Simulation summary

Sc$_5$N$_4$P (#87), (001) face, 7.1-Å-thick slab by DFT-PBE => surface energy 0.70 J/m²
ZrGeO4 (C2/m), (100) surface, 5.6 Å film by PET-OMat-S+D3(BJ) (machine-learned potential) => surface energy 0.80 J/m²
AgCuAl$_3$ (#156), (11-20) face, 6.3-Å-thick slab by DFT (LDA) (remark: doubtful: it includes the strain energy of another functional's geometry) => surface energy 1.09 J/m²
L11 CoPt, (11-20) face, 5.4-Å-thick slab by DFT-PBE => surface energy 1.96 J/m²
trigonal Te (#154), (0001) face, 9.9-Å-thick slab by DFT-PBE (remark: doubtful: it includes the strain energy of another functional's geometry) => surface energy 0.44 J/m²
NbSiC2 (R3m), (11-20) surface, 8.0 Å film by DFT-PBE (remark: doubtful: it includes the strain energy of another functional's geometry) => surface energy 1.73 J/m²
zinc-blende AlP, (110) face, 7.7-Å-thick slab by DFT-PBEsol => surface energy 0.99 J/m²
L12-ordered Au$_3$Ag, (111) face, 4.7-Å-thick slab by EAM (force field) => surface energy 0.92 J/m²